Computed values

DFT-PBEsol predicts that the (001) surface of CrB-type CaSi (7.7 Å slab) has a γ_surf of 0.94 J m-2. DFT (r2SCAN) predicts that P_{Te} (next to 3 W) in NbTe4W (P-6m2, No. 187) (1 of 16 replaced) (remark: doubtful: the average over energy may be far from the value at the Fermi level itself, and can even change the other way) has a DOS within ~0.4 eV of E_F of 0.494 states/eV per atom. DFT (r2SCAN) predicts that the (001) surface of NTi (10.6 Å slab) (remark: doubtful: it includes the strain energy of another functional's geometry) has a γ_surf of 1.49 J m-2. DFT (r2SCAN) predicts that Ge_{Al} in AlAsGaSb (R3m, No. 160) (1 of 7 replaced) has a calculated maximum bandgap in the neighbourhood of the Fermi energy of 0.354 eV and a calculated energy gap between occupied and unoccupied states of 0.000 eV. DFT-PBEsol predicts that a sheet of SnGeS2Se2 (Pm) (2 layers) has a calculated energy gap of 0.15 eV. DFT-PBEsol predicts that the (110) surface of InP (12.6 Å slab) has a calculated energy gap of 0.96 eV. Experimentally, bulk InP (F-43m) has a band gap of 1.35 eV (300 K). DFT-PBEsol gives Pd_{Ni} in LaMg2Ni (Cmcm, No. 63) (16.7% Pd-doped) a DOS within ~0.4 eV of E_F of 0.604 states/eV per atom. HSE06@PBE gives the (11-20) surface of BiYO3 (P3m1) (7.5 Å film) an E_vac − E_CBM of 1.47 eV. DFT-PBEsol predicts that the (010) surface of O6Pb2TiZr (Amm2, No. 38) (16.0 Å slab) has a calculated E_g (direct) of 2.413 eV. DFT-PBEsol gives Zn incorporated on the B sublattice in B₂Te₅ (I4/m, tetragonal) (25% Zn) a calculated energy gap between occupied and unoccupied states of 0.000 eV. r²SCAN+rVV10 predicts that a sheet of 3R-MoSSe (R3m) (3 layers) (remark: doubtful) has an E_vac − E_CBM of 3.72 eV. vdW-DF-C09 gives Al5As3GaPSb2 (Pm, No. 6) a calculated energy gap of 0.59 eV.